Calculated properties

crystal	space group	method	result	experimental value
LiMn(PO4)2	P-1	r²SCAN+U	volume 10.4 Å³/atom	-
MgCrP2O7	P-1, triclinic	r²SCAN+U	mean Bader charge (Mg) 1.79 e; mean Bader charge (Cr) 1.54 e; mean Bader charge (P) 3.89 e; mean Bader charge (O) -1.59 e	-
ZrSnCl6	P-31c	r²SCAN+rVV10	electron mass (in the ab plane) 11 m_e; electron mass (along c) 35 m_e	-
Bi3S4	C2/m, monoclinic	r²SCAN+rVV10	nearest neighbours (Bi–S) 2.74 Å	-
HfMnRuAl	F-43m	r²SCAN with spin–orbit coupling	spin magnetisation 0.69 T	-
Ba2Pt6ZnSn	C2/m, monoclinic	DFT-r2SCAN	absorption of a small sphere in water (400 to 700 nm) 15 μm²/μm³; absorption of a small sphere in water (700 to 1350 nm) 5.2 μm²/μm³	-
AgIO3	Pbca	DFT-HSE06	calculated band gap 3.83 eV	AgIO3 (Pca21): band gap 3.4 eV (approximate value)
Y6Ni2Zn	Immm	DFT-r2SCAN	magnetic moment 0.00 μB/atom	-
PtSnS4	C2/m, monoclinic	DFT-HSE06	calculated least direct gap 2.38 eV; calculated band gap with spin-orbit coupling 1.99 eV; calculated least direct gap with spin-orbit coupling 2.40 eV	-
MnCoNiSb	F-43m, cubic	DFT-r2SCAN	interband ε2 (3 eV) 16; interband ε2 (5 eV) 7.7	-
Hf2ZrIr	P4/mmm, tetragonal	DFT-r2SCAN	quadrupole coupling size (Zr) 20.2 MHz; highest NQR line (Zr) 6.05 MHz	-
Zr2RuB6	Pbam	DFT-r2SCAN	formation energy -0.80 eV/atom	-
VFe5	P4/mmm	DFT-r2SCAN	electrons per atom (filled shells, V 3d) 3.9; band centre from the Fermi level (filled shells, V 3d) -2.33 eV; electrons per atom (filled shells, Fe 3d) 6.8; band centre from the Fermi level (filled shells, Fe 3d) -2.46 eV	-
Cu5Zn2Si	I4/mmm, tetragonal	DFT-r2SCAN	nearest neighbours (Cu–Cu) 2.50 Å; nearest neighbours (Cu–Si) 2.50 Å; nearest neighbours (Cu–Zn) 2.56 Å	-
V2RuIr5	Amm2, orthorhombic	DFT-r2SCAN	elastic constant (C44) 209 GPa; elastic constant (C55) 163 GPa; elastic constant (C66) 166 GPa	-
Ag2Ga2TeS3	C2, monoclinic	DFT-r2SCAN	electron density of states mass 0.16 m_e; effective density of conduction states at 300 K 1.6e+18 per cm³; distance to the next conduction band 1.46 eV; hole mass 0.76 m_e; hole density of states mass 0.93 m_e; effective density of valence states at 300 K 2.3e+19 per cm³	-